Computed values

## Si(100) 2×1 with both atoms of every dimer bearing one Cl, etch step Cl2(g) → Cl (near the surface, with no covalent bond to it) + Cl (on a further Si), with none of the surface's bonds parted (the first reaction of Cl2 near the Si-Ge back bond of (*Ge)SiCl3; once the site has reacted with 2 Cl2; Ge in place of three of the site's Si neighbours), 1.18 nm² cell
transition-state theory on r²SCAN+rVV10 results
remark: this method missed its lab check on barriers; a higher saddle may lie on the way; another bond may react more easily; includes the strain of a crowded layer
log10 of the rate of passing over the activation barrier in s⁻¹ per available site, gas reactant at 1 Torr, 25 °C: -15.8
log10 of the rate of passing over the activation barrier in s⁻¹ per available site, gas reactant at 1 Torr, 250 °C: -7.9
log10 of the rate of passing over the activation barrier in s⁻¹ per available site, gas reactant at 1 Torr, 600 °C: -3.6
log10 of the kinetic constant in s⁻¹ for the adsorbed molecule passing over the barrier at 25 °C: -9.4
log10 of the kinetic constant in s⁻¹ for the adsorbed molecule passing over the barrier at 250 °C: -0.4